monoclinic HfNb$_{2}$C$_{2}$ (C2/m, #12), Zr replacing Hf (Zr$_{\mathrm{Hf}}$), 1 in 7 | r²SCAN | mean density of states in a window of roughly ±0.4 eV centred on E$_{F}$: 0.314 states/eV per atom
cubic Ir$_{7}$Zn (Fm-3m, #225), neutral Ir monovacancy (V$_{\mathrm{Ir}}$) (next to 12 Ir), 32-atom cell | r²SCAN | mean density of states in a window of roughly ±0.4 eV centred on E$_{F}$: 0.812 states/eV per atom
orthorhombic ScNi$_{2}$Pt$_{3}$ (Cmmm, #65) | SCAN | mean density of states in a window of roughly ±0.4 eV centred on E$_{F}$: 0.894 states/eV per atom
ScHf3N2 (P-3m1), neutral O interstitial, 36-atom cell | HSE06 | mean density of states in a window of roughly ±0.4 eV centred on E$_{F}$: 0.463 states/eV per atom
cubic perovskite BaNbO3 (Pm-3m) | PBEsol | mean density of states in a window of roughly ±0.4 eV centred on E$_{F}$: 0.241 states/eV per atom
Zr2SbP (P63/mmc), Hf substituting for Zr, 1 in 16 | LAK | mean density of states in a window of roughly ±0.4 eV centred on E$_{F}$: 0.278 states/eV per atom
tetragonal ordered NbNiGe$_{0.5}$Si$_{0.5}$ (P4mm, #99), Ti replacing Nb (Ti$_{\mathrm{Nb}}$) (next to 4 Ge, 4 Nb, 4 Ni and 1 Si), 1 in 8 | r2SCAN+SOC | mean density of states in a window of roughly ±0.4 eV centred on E$_{F}$: 0.694 states/eV per atom
hexagonal niobium diselenide (P6$_{3}$/mmc, #194), Co replacing Nb (Co$_{\mathrm{Nb}}$) (site 2 of 2), 1 in 12 | r2SCAN+rVV10 (remark: doubtful) | mean density of states in a window of roughly ±0.4 eV centred on E$_{F}$: 0.464 states/eV per atom | net μ$_{spin}$ per cell: 3.87 Bohr magnetons
cubic YIn$_{3}$N$_{4}$ (Pm-3m, #221), neutral In antisite on the Y site (In$_{\mathrm{Y}}$), 32-atom cell | r²SCAN | mean density of states in a window of roughly ±0.4 eV centred on E$_{F}$: 0.156 states/eV per atom
Cu2VSe2S2 (Cmm2) | MS0 | mean density of states in a window of roughly ±0.4 eV centred on E$_{F}$: 0.643 states/eV per atom
trigonal platinum dibismuthide (P-3m1, #164), neutral Pt interstitial (Pt$_{\mathrm{i}}$), 27-atom cell | HSE06 | mean density of states in a window of roughly ±0.4 eV centred on E$_{F}$: 0.467 states/eV per atom
rhombohedral AuCu (R-3m, #166) | r²SCAN | mean density of states in a window of roughly ±0.4 eV centred on E$_{F}$: 0.297 states/eV per atom
CrMnFeNi5 (Immm) | LDA (remark: doubtful) | mean density of states in a window of roughly ±0.4 eV centred on E$_{F}$: 1.066 states/eV per atom | spin polarization near E$_{F}$: -18.80 % | maximum local spin moment: 2.637 Bohr magnetons
YNiB4 (I4/mmm), Al substituting for B (3-fold site), 1 in 16 | r²SCAN | mean density of states in a window of roughly ±0.4 eV centred on E$_{F}$: 0.256 states/eV per atom
tetragonal CoPd$_{3}$ (I4/mmm, #139), Pt replacing Pd (Pt$_{\mathrm{Pd}}$) (site 2 of 2), 1 in 24 | r²SCAN (remark: doubtful: the cells may differ in a second way, such as a distortion that only some of them made, so their differences needn't come from the stated change) | mean density of states in a window of roughly ±0.4 eV centred on E$_{F}$: 0.931 states/eV per atom | spin polarization near E$_{F}$: -53.54 % | net μ$_{spin}$ per cell: 24.7 Bohr magnetons
tetragonal Rh$_{2}$Pd (I4/mmm, #139), Cu replacing Rh (Cu$_{\mathrm{Rh}}$), 1 in 18 | PBEsol | mean density of states in a window of roughly ±0.4 eV centred on E$_{F}$: 1.571 states/eV per atom
Sr8BiSb5 (I-4), neutral Sb-on-Sr antisite (site 1 of 2), 28-atom cell | r2SCAN+SOC | mean density of states in a window of roughly ±0.4 eV centred on E$_{F}$: 0.500 states/eV per atom
TiTa2VC3 (R3m), neutral Ta interstitial, 28-atom cell | HISS | mean density of states in a window of roughly ±0.4 eV centred on E$_{F}$: 0.319 states/eV per atom
tetragonal Ta$_{4}$N$_{5}$ (I4/m, #87), Sb replacing Ta (Sb$_{\mathrm{Ta}}$), 25% Sb | r²SCAN | mean density of states in a window of roughly ±0.4 eV centred on E$_{F}$: 0.232 states/eV per atom
cubic Ag$_{3}$Te (Pm-3m, #221), neutral Ag monovacancy (V$_{\mathrm{Ag}}$), 32-atom cell | HSE06 | mean density of states in a window of roughly ±0.4 eV centred on E$_{F}$: 0.189 states/eV per atom
tetragonal LuCuAs$_{2}$ (P4/nmm, #129), Co replacing Cu (Co$_{\mathrm{Cu}}$), 1 in 8 | PBEsol | mean density of states in a window of roughly ±0.4 eV centred on E$_{F}$: 0.368 states/eV per atom | spin polarization near E$_{F}$: -21.36 % | net μ$_{spin}$ per cell: 1.84 Bohr magnetons | maximum local spin moment: 1.188 Bohr magnetons
Y6Sb5Se (C2/m), neutral N interstitial, 36-atom cell | r2SCAN+SOC | mean density of states in a window of roughly ±0.4 eV centred on E$_{F}$: 0.188 states/eV per atom
monoclinic Ti$_{2}$CrMnO$_{8}$ (Cm, #8) | r²SCAN | mean density of states in a window of roughly ±0.4 eV centred on E$_{F}$: 0.135 states/eV per atom | spin polarization near E$_{F}$: 99.99 % | G$_{Hill}$: 76.56 GPa | VRH Young's modulus: 203.0 GPa | maximum local spin moment: 2.549 Bohr magnetons | ΔH$_{mix}$ relative to Cr$_{3}$MnO$_{8}$ (Cm) and Ti$_{3}$MnO$_{8}$ (Cm): 10.51 meV per atom
beta-molybdenum digermanide (I4/mmm, #139), Na replacing Ge (Na$_{\mathrm{Ge}}$), 1 in 18 | HSE06 | mean density of states in a window of roughly ±0.4 eV centred on E$_{F}$: 0.317 states/eV per atom